Calculated properties

crystal; space group; theory; remark; result
monoclinic SnHf2Se6; C2/m, No. 12; r²SCAN+rVV10; -; volume 26.3 Å³ per atom
triclinic TiHfLi4Na4O8; P-1, No. 2; vdW-DF2; doubtful; hole mass (harmonic mean over directions) 1.384 m_e
monoclinic TiGa4O8; C2/m, No. 12; GFN1-xTB (tight binding); doubtful: it relaxed to a cell whose proportions differ from the given one's by over 8%; volume 11.5 Å³ per atom
tetragonal In2Y2La2O; I4/mmm, No. 139; r2SCAN meta-GGA; -; bulk modulus 62 GPa